Calculated properties

At the MACE-MPA-0 (machine-learned potential) level, a C substitutional on N (C_N) in Li3BN2 in I41/amd (1/8 substitution) shows an energy of substitution of 3.00 eV.